First-principles data

Task: estimate the HSE06+SOC result for holes in AgInTe2 (space group Pna21).
Answer: maximum S²σ/τ at room temperature 4.6 ×10¹⁰ W/(m K² s), maximum S²σ/τ at 600 K 13 ×10¹⁰ W/(m K² s) and maximum S²σ/τ at 900 K 22 ×10¹⁰ W/(m K² s)

Task: estimate the r²SCAN+SOC result for hole-type charge carriers in monoclinic Zn(HSO4)2 (space group P2_1/c).
Answer: maximum S²σ/τ at room temperature 6.7 ×10¹⁰ W/(m K² s), maximum S²σ/τ at 600 K 13 ×10¹⁰ W/(m K² s) and maximum S²σ/τ at 900 K 15 ×10¹⁰ W/(m K² s)

Task: estimate the HSE06+SOC result for electron carriers in LiNbO3-type MgTiO3 (space group R3c).
Answer: maximum S²σ/τ at room temperature 37 ×10¹⁰ W/(m K² s), maximum S²σ/τ at 600 K 52 ×10¹⁰ W/(m K² s) and maximum S²σ/τ at 900 K 54 ×10¹⁰ W/(m K² s)

Task: estimate the r²SCAN+SOC result for hole-type charge carriers in theta-Al2O3.
Answer: maximum S²σ/τ at room temperature 9.3 ×10¹⁰ W/(m K² s), maximum S²σ/τ at 600 K 24 ×10¹⁰ W/(m K² s) and maximum S²σ/τ at 900 K 33 ×10¹⁰ W/(m K² s)

Task: estimate the HSE06+SOC result for hole-type charge carriers in triclinic BiCuMo2O8 (space group P1).
Answer: maximum S²σ/τ at room temperature 9.8 ×10¹⁰ W/(m K² s), maximum S²σ/τ at 600 K 13 ×10¹⁰ W/(m K² s) and maximum S²σ/τ at 900 K 12 ×10¹⁰ W/(m K² s)

Q: What does r²SCAN+SOC give for electron carriers in monoclinic Cu2HgGeTeS3 (space group Cm) (remark: The undoped crystal's own electrons and holes change the coefficient by 10 μV/K or more up to 10¹⁹ per cm³ at 600 K and up to 10¹⁹ at 900 K, and the second set's often at heavier doping and lower temperature too. Those values hang on the gap, and on giving electrons and holes the same relaxation time. r2SCAN usually makes a gap too narrow. HSE06 gives these bands a gap of 0.80 eV)?
A: The maximum S²σ/τ at room temperature is 2.4 ×10¹⁰ W/(m K² s), the maximum S²σ/τ at 600 K is 9.0 ×10¹⁰ W/(m K² s) and the maximum S²σ/τ at 900 K is 19 ×10¹⁰ W/(m K² s).

Task: estimate the HSE06+SOC result for electron carriers in cubic ordered CdTe0.75Se0.25 (space group P-43m).
Answer: maximum S²σ/τ at room temperature 1.2 ×10¹⁰ W/(m K² s), maximum S²σ/τ at 600 K 3.4 ×10¹⁰ W/(m K² s) and maximum S²σ/τ at 900 K 6.1 ×10¹⁰ W/(m K² s)

Task: estimate the r²SCAN+SOC result for electron carriers in monoclinic Bi2Se3 (space group C2/m) (remark: The undoped crystal's own electrons and holes change the coefficient by 10 μV/K or more up to 10¹⁸ per cm³ at 600 K and up to 10¹⁹ at 900 K, and the second set's often at heavier doping and lower temperature too. Those values hang on the gap, and on giving electrons and holes the same relaxation time. r2SCAN usually makes a gap too narrow. HSE06 gives these bands a gap of 0.57 eV).
Answer: maximum S²σ/τ at room temperature 3.8 ×10¹⁰ W/(m K² s), maximum S²σ/τ at 600 K 11 ×10¹⁰ W/(m K² s) and maximum S²σ/τ at 900 K 17 ×10¹⁰ W/(m K² s)

Task: estimate the HSE06+SOC result for electron carriers in hexagonal Bi(CO3)F (space group P-62m).
Answer: maximum S²σ/τ at room temperature 5.5 ×10¹⁰ W/(m K² s), maximum S²σ/τ at 600 K 16 ×10¹⁰ W/(m K² s) and maximum S²σ/τ at 900 K 24 ×10¹⁰ W/(m K² s)

Q: What does r²SCAN+SOC give for electrons in TeS (space group P1) (remark: The undoped crystal's own electrons and holes change the coefficient by 10 μV/K or more up to 10¹⁸ per cm³ at 900 K, and the second set's often at heavier doping and lower temperature too. Those values hang on the gap, and on giving electrons and holes the same relaxation time. r2SCAN usually makes a gap too narrow. HSE06 gives these bands a gap of 1.33 eV)?
A: The maximum S²σ/τ at room temperature is 5.3 ×10¹⁰ W/(m K² s), the maximum S²σ/τ at 600 K is 20 ×10¹⁰ W/(m K² s) and the maximum S²σ/τ at 900 K is 38 ×10¹⁰ W/(m K² s).

Q: What does r²SCAN+SOC give for electron carriers in orthorhombic YOF (space group Pnma)?
A: The maximum S²σ/τ at room temperature is 26 ×10¹⁰ W/(m K² s), the maximum S²σ/τ at 600 K is 42 ×10¹⁰ W/(m K² s) and the maximum S²σ/τ at 900 K is 49 ×10¹⁰ W/(m K² s).

Q: What does HSE06+SOC give for hole-type charge carriers in trigonal CaAg2Te2 (space group P-3m1)?
A: The maximum S²σ/τ at room temperature is 6.0 ×10¹⁰ W/(m K² s), the maximum S²σ/τ at 600 K is 17 ×10¹⁰ W/(m K² s) and the maximum S²σ/τ at 900 K is 31 ×10¹⁰ W/(m K² s).